DFT results

N<sub>2</sub>H<sub>4</sub>* + F* → NH<sub>2</sub>NH* + HF* step on the (110) surface of Mo | harmonic transition-state theory on r2SCAN+rVV10//rev-vdW-DF2 (remark: the same calculation in rev-vdW-DF2 missed its lab check on barriers; a lower minimum lies just before the saddle) | log10 of the forward rate constant in s⁻¹ (200 °C, per site at unit coverages): 4.5 | log10 of the forward rate constant in s⁻¹ (300 °C, per site at unit coverages): 5.8 | log10 of the forward rate constant in s⁻¹ (400 °C, per site at unit coverages): 6.8
cyclo[C(C(CH<sub>2</sub>)<sub>2</sub>)CH(O)CHC(CH<sub>2</sub>)CHCH]* → cyclo[C(C(CH<sub>2</sub>)<sub>2</sub>)CH(O)CHC(CH)CHCH]* + H* on Ru(0001) | harmonic transition-state theory on rev-vdW-DF2 (remark: this method missed its lab check on barriers) | log10 of the forward rate constant in s⁻¹ (200 °C): 3.9 | log10 of the forward rate constant in s⁻¹ (300 °C): 5.5 | log10 of the forward rate constant in s⁻¹ (400 °C): 6.7 | log10 of the backward rate constant in s⁻¹ (300 °C, per site at unit coverages): 7.8